compound	case	theory	remark	energy of the parent bulk crystal relative to the bulk monoclinic (P21/c) phase [meV per cation]
unsupported (011) nanosheet comprising 8 cationic layers of orthorhombic Pca21-Hf0.5Zr0.5O2	c-axis polarization, plane-by-plane Hf/Zr alternation, 2 extra F⁻ on the + surface and as many F in place of O on the − surface per 37 Å² cell	HSE06 on r2SCAN+rVV10 geometries	not checked against measurements	66.5